* BaPtO3 [Pm-3m]: r2SCAN, from the optical spectrum intraband plasma frequency 4.86 eV